[SCAN] Li2TeIBr5 [Cm] (remark: doubtful: it includes the strain energy of another functional's geometry): energy of mixing from Li2TeI6 and Li2TeBr6 in the P-31m structure = 2.804 meV/atom